Calculated properties

| Crystal | Symmetry | Case | Theory | e²qQ/h for ⁶⁹Ga [MHz] | Asymmetry parameter η | N↑ − N↓ in the atom's Voronoi cell [electrons] | Local s-channel spin population (PAW-sphere projection) [electrons] | Local p-channel spin population (PAW-sphere projection) [electrons] | d contribution to the site's PAW-sphere spin magnetisation [electrons] |
|---|---|---|---|---|---|---|---|---|---|
| wurtzite GaN | P63mc | Zn on Ga's site next to a vacancy of Ga, charge -1, spin 3/2, about C1 symmetry, nucleus: Ga with 4 N at 1.90 to 1.96 Å, 1.9 Å from the atom with the most spin | HSE06 | -11.3 | 0.81 | -0.002 | -0.006 | -0.010 | 0.011 |